Calculated properties

| Crystal | Symmetry | Case | Theory | Remark | Result |
|---|---|---|---|---|---|
| HoTaO4 | C2/c | interstitial Ta | DD-RSH-CAM | further charges may be stable; 4f levels left out | transition level above valence band (+5/+3) 3.73 eV; transition level below conduction band (+5/+3) 3.24 eV; transition level above valence band (+3/+1) 4.42 eV; transition level below conduction band (+3/+1) 2.56 eV; transition level above valence band (+1/0) 5.19 eV; transition level below conduction band (+1/0) 1.79 eV |
| AgGaGeS4 | I-4 | Pr on Ag's site | r²SCAN with HSE06 band edges | 4f levels left out | transition level above valence band (+2/0) 1.53 eV; transition level below conduction band (+2/0) 1.55 eV; transition level above valence band (0/-2) 2.51 eV; transition level below conduction band (0/-2) 0.56 eV |